First-principles data

Within PBEsol, PtPb3Se3Te [#123] is found to have an energy of formation of -0.2 eV/atom.
MnZnO2 [#156] (under biaxial strain of +3% in the (0001) plane) was studied in PBEsol, where its volume equals 13 Å³/atom.